With r2SCAN, we obtain for Sr₂Ca₂P₂S (I4/mmm, #139) an electron band mass of 0.37 m_e.
With r2SCAN, we obtain for Al₃In₂P₄Sb (P1, #1) (remark: doubtful) an electron band mass of 0.35 m_e.
With HLE17, we obtain for Pt₃HgO₆ (platinum mercury oxide) (Cmmm, #65) (remark: doubtful: the gap is so narrow that the bands may be inverted) an electron band mass of 5.31 m_e.
With HSE06, we obtain for NaCaYF₆ (sodium calcium yttrium fluoride) (P3, #143) an electron band mass of 0.58 m_e.
Calculations on MgHgSiGeP₄ (I4̄, #82) with r2SCAN (remark: doubtful) yield an electron band mass of 0.27 m_e.
With r2SCAN+rVV10, we obtain for SbAlSe3 (R3m) an electron band mass of 0.30 m_e.
With PBEsol, we obtain for Rb₄Au₄SeS₃ (Imm2, #44) an electron band mass of 0.39 m_e.
With AM05, we obtain for LiSb₃O₄Cl₂ (Amm2, #38) (remark: doubtful) an electron band mass of 0.55 m_e.
With r2SCAN, we obtain for Rb₂SnH₆ (rubidium tin hydride) (Fm3̄m, #225) an electron band mass of 0.41 m_e.
With HLE16, we obtain for In₂AsPSe₆Te₂ (P1, #1) (remark: doubtful) an electron band mass of 0.74 m_e.
With LDA, we obtain for aluminum thiophosphate (I4̄, #82) an electron band mass of 0.63 m_e.
Calculations on Al4P3As (P-4m2) with TASK yield an electron band mass of 0.30 m_e.
With HSE06, we obtain for YRhTe (F-43m) an electron band mass of 0.18 m_e.
With r2SCAN, we obtain for HgZn₃Te₄ (mercury zinc telluride) (Pmm2, #25) an electron band mass of 0.08 m_e.
With r2SCAN, we obtain for zirconium germanate (I4₁/amd, #141) an electron band mass of 0.66 m_e.
Calculations on Sr3BeN2O (P4/mmm) with mTASK yield an electron band mass of 0.62 m_e.